Relaxed structures from a DFT study of the aqueous cleavage of the Ga-P bond of Ga(OH)2(H2O)-PH2 (a cluster model of GaP) by acetic acid; 3 further explicit waters

They can include metastable forms and fragments. Learned potentials proposed many of the starting structures.

An intermediate (2 C, 1 Ga, 16 H, 8 O and 1 P atoms, singlet), relaxed in B3LYP-D4 in a continuum of water:
28
pbc="F F F"
O -0.091 0.269 -2.065
Ga -1.199 0.61 -0.383
O 0.287 -0.003 0.688
O -2.496 -0.642 -0.855
P -2.522 0.904 1.87
O 2.332 1.015 -2.055
C 3.103 0.598 -1.138
C 4.587 0.861 -1.279
O 2.697 -0.001 -0.097
O -2.59 -2.733 0.828
O -0.215 -2.205 2.01
O -1.339 2.441 -0.591
H 0.895 0.59 -2.035
H 0.132 -0.85 1.215
H 1.244 -0.014 0.293
H -1.115 -2.444 1.66
H -2.047 1.869 2.78
H -3.87 1.307 1.776
H -3.363 -2.614 1.4
H 4.802 1.847 -0.833
H 4.885 0.896 -2.336
H 5.176 0.108 -0.738
H -2.661 -0.198 2.737
H -2.323 -1.006 -1.737
H -2.605 -1.956 0.201
H -0.347 -2.017 2.952
H -0.482 0.634 -2.875
H -0.877 2.732 -1.392
